We ran r2SCAN+rVV10 on LaHBr2 in P63/mmc, No. 194 and found that its E_f is -1.8 eV/atom. We ran r2SCAN on CoFe3Ge4 in R3, No. 146 and found that its E_f is 0.1 eV/atom.